According to HSE06, technetium incorporated on the titanium sublattice (TcTi) in antiferrodistortive strontium titanium trioxide (charge +2, spin 1/2, about C1 symmetry, nucleus: Sr with 12 O at 2.65 to 2.87 Å, 3.42 Å from the atom with the most spin) (remark: some of the distortion may be the host's own) has a quadrupole coupling eQVzz/h of ⁸⁷Sr of 11.8 MHz, a field-gradient asymmetry η of 0.70 and a net spin on the atom (in its Voronoi cell) of 0.001 electrons.